AgGd3O6 (P-1, no. 2) by r2SCAN meta-GGA => nearest-neighbour bond length d(Ag–O) 2.00 Å, nearest-neighbour bond length d(Gd–O) 2.25 Å
Sr3Ir2Ge3 (Cmcm) by r2SCAN meta-GGA => nearest-neighbour bond length d(Ir–Ge) 2.48 Å, nearest-neighbour bond length d(Sr–Ge) 3.14 Å
BaYPt2Zn2 (P-3m1) by r2SCAN meta-GGA => nearest-neighbour bond length d(Pt–Zn) 2.56 Å, nearest-neighbour bond length d(Y–Pt) 3.01 Å, nearest-neighbour bond length d(Ba–Zn) 3.52 Å
Ni2NbP2 (P-3m1, no. 164) by r2SCAN meta-GGA => nearest-neighbour bond length d(Ni–P) 2.17 Å, nearest-neighbour bond length d(Nb–P) 2.60 Å
PtLaBaTe3 (Cmcm, no. 63) by r2SCAN+rVV10 => nearest-neighbour bond length d(Pt–Te) 2.66 Å, nearest-neighbour bond length d(La–Te) 3.12 Å, nearest-neighbour bond length d(Ba–Te) 3.44 Å
C8H10N4O4S (P-1) by r2SCAN+rVV10 => nearest-neighbour bond length d(H–O) 0.97 Å, nearest-neighbour bond length d(H–N) 1.01 Å, nearest-neighbour bond length d(C–H) 1.08 Å, nearest-neighbour bond length d(C–O) 1.23 Å, nearest-neighbour bond length d(O–N) 1.23 Å, nearest-neighbour bond length d(C–N) 1.32 Å
CsRb2PuBr5 (Immm) by r2SCAN+rVV10 => nearest-neighbour bond length d(Pu–Br) 2.85 Å, nearest-neighbour bond length d(Rb–Br) 3.36 Å, nearest-neighbour bond length d(Cs–Br) 3.99 Å
TaNi14Zn (P4/mmm) by r2SCAN meta-GGA => smallest nickel–nickel separation d_min 2.45 Å, nearest-neighbour bond length d(Ni–Zn) 2.50 Å, nearest-neighbour bond length d(Ta–Ni) 2.50 Å